Calculated properties

SnGa3MgP5 (space group C222_1, #20)
functional: DFT (r2SCAN)
volume: 22.0 Å³/atom

AlPtBa (space group R-3m, #166)
functional: r2SCAN+rVV10
volume: 30.0 Å³/atom